compound	space group	theory	remark	result
ScRhZn2Cd2 intermetallic	Imm2	PBEsol	-	largest normal-mode wavenumber at the simulation cell's Brillouin-zone center 316.0 cm-1
NaPtPS2O2	Ima2	r2SCAN	-	largest normal-mode wavenumber at the simulation cell's Brillouin-zone center 1043 cm-1
KCd2InTe4 (potassium cadmium indium telluride)	I-42m	PBEsol	-	largest normal-mode wavenumber at the simulation cell's Brillouin-zone center 171.2 cm-1
Cs6AgAuO2 (cesium silver gold oxide)	P-6m2	r2SCAN+D4	-	largest normal-mode wavenumber at the simulation cell's Brillouin-zone center 322.0 cm-1; mixing energy relative to Cs3AuO and Cs3AgO in the P63/mmc structure 1.350 meV per atom
Fr2NaGaClF5	I4mm	PBEsol	-	largest normal-mode wavenumber at the simulation cell's Brillouin-zone center 464.5 cm-1
SrMg2BiSb (strontium magnesium bismuth antimonide)	Cmcm	PBEsol	-	largest normal-mode wavenumber at the simulation cell's Brillouin-zone center 292.5 cm-1
zinc-blende BeSe	F-43m	r2SCAN	-	largest normal-mode wavenumber at the simulation cell's Brillouin-zone center 609.8 cm-1
Cs2ThI4Br2	C2/m	PBEsol	-	largest normal-mode wavenumber at the simulation cell's Brillouin-zone center 192.5 cm-1; mixing energy relative to Cs2ThI6 and Cs2ThBr6 in the P-3m1 structure 1.839 meV per atom
ordered Al0.75In0.25N	P-43m	PBEsol	-	largest normal-mode wavenumber at the simulation cell's Brillouin-zone center 674.5 cm-1; mixing energy relative to AlN and InN in the F-43m structure 48.87 meV per atom
Y4SiGe3	Cm	PET-OMat-S (machine-learned potential)	-	largest normal-mode wavenumber at the simulation cell's Brillouin-zone center 274.8 cm-1; mixing energy relative to YSi and YGe in the Cmcm structure 6.899 meV per atom
Pd2AlSn3 intermetallic	Pn-3m	PET-OMat-S (machine-learned potential)	-	largest normal-mode wavenumber at the simulation cell's Brillouin-zone center 178.3 cm-1; mixing energy relative to PdAl2 and PdSn2 in the Fm-3m structure 23.32 meV per atom
ScAuGe	F-43m	PBEsol	-	largest normal-mode wavenumber at the simulation cell's Brillouin-zone center 250.7 cm-1
cubic perovskite PbCsF3	-	PBEsol	-	largest normal-mode wavenumber at the simulation cell's Brillouin-zone center 422.4 cm-1
ZnCs4AsP	R3m	HSE06	-	largest normal-mode wavenumber at the simulation cell's Brillouin-zone center 383.4 cm-1; mixing energy relative to Cs4ZnAs2 and Cs4ZnP2 in the R-3m structure 0.733 meV per atom
ordered GaP0.8Sb0.2	Cm	PBEsol	-	largest normal-mode wavenumber at the simulation cell's Brillouin-zone center 371.9 cm-1
RbGaBr3	C2/m	PET-OMat-S (machine-learned potential)	-	largest normal-mode wavenumber at the simulation cell's Brillouin-zone center 295.8 cm-1
RbCuCl2	C2/m	r2SCAN	-	largest normal-mode wavenumber at the simulation cell's Brillouin-zone center 414.0 cm-1
Ga2Al2P3As	Fmm2	PBEsol	-	largest normal-mode wavenumber at the simulation cell's Brillouin-zone center 431.5 cm-1
Y2H2SeS3	Pm	HSE06+D3	-	largest normal-mode wavenumber at the simulation cell's Brillouin-zone center 2681 cm-1; mixing energy relative to YHSe2 and YHS2 in the Pmn21 structure 2.057 meV per atom
CaBiSbTiO6	R3	MACE-MPA-0 (machine-learned potential)	-	largest normal-mode wavenumber at the simulation cell's Brillouin-zone center 625.5 cm-1
Sn3Rh3Zr3Li2Na	Imm2	HSE06	-	largest normal-mode wavenumber at the simulation cell's Brillouin-zone center 401.4 cm-1; mixing energy relative to LiZrRhSn and NaZrRhSn in the F-43m structure 5.416 meV per atom
MgZnSi	F-43m	HSE06	-	largest normal-mode wavenumber at the simulation cell's Brillouin-zone center 318.3 cm-1
GaPGeS	P3m1	PET-OMat-S+D3(BJ) (machine-learned potential)	-	largest normal-mode wavenumber at the simulation cell's Brillouin-zone center 380.4 cm-1
PdK2Cl3Br	Amm2	PBEsol	-	largest normal-mode wavenumber at the simulation cell's Brillouin-zone center 333.6 cm-1
ZnBeI2Br2	C2	HSE06+D3	-	largest normal-mode wavenumber at the simulation cell's Brillouin-zone center 494.4 cm-1; mixing energy relative to BeZnI4 and BeZnBr4 in the I222 structure 3.229 meV per atom
AlCoRhNi intermetallic	Pmmm	PET-OMat-S (machine-learned potential)	-	largest normal-mode wavenumber at the simulation cell's Brillouin-zone center 348.9 cm-1
Ba3Br5Cl	Amm2	r2SCAN	-	largest normal-mode wavenumber at the simulation cell's Brillouin-zone center 145.1 cm-1; mixing energy relative to BaBr2 and BaCl2 in the P-62m structure 20.73 meV per atom
Ca2TeBr2	C2/m	rVV10	-	largest normal-mode wavenumber at the simulation cell's Brillouin-zone center 225.9 cm-1
InAgSeS	I212121	r2SCAN	-	largest normal-mode wavenumber at the simulation cell's Brillouin-zone center 307.9 cm-1; mixing energy relative to AgInSe2 and AgInS2 in the I-42d structure 2.534 meV per atom
LuScIn2	P4/mmm	PET-MAD-S 1.6 (machine-learned potential)	-	largest normal-mode wavenumber at the simulation cell's Brillouin-zone center 197.1 cm-1; mixing energy relative to ScIn and LuIn in the P4/mmm structure 7.785 meV per atom
BaSrAg2Se3 (barium strontium silver selenide)	Cm	PBEsol	-	largest normal-mode wavenumber at the simulation cell's Brillouin-zone center 177.9 cm-1; mixing energy relative to Ba2Ag2Se3 and Sr2Ag2Se3 in the C2/m structure 7.672 meV per atom
LuScTi4Co6 intermetallic	I4/mmm	r2SCAN	doubtful: the cells may be in different spin or electronic states, so their differences needn't come from the stated change	largest normal-mode wavenumber at the simulation cell's Brillouin-zone center 320.5 cm-1